Formula & Space group & Case & Functional & Near-Fermi-level density of states (DOS, window half-width ≈ 0.4 eV) [states/eV per atom] \\
\hline
orthorhombic HfZr2TiN4 & #25 & neutral zirconium monovacancy (VZr) (site 1 of 2), 32-site supercell & r2SCAN meta-GGA & 0.292 \\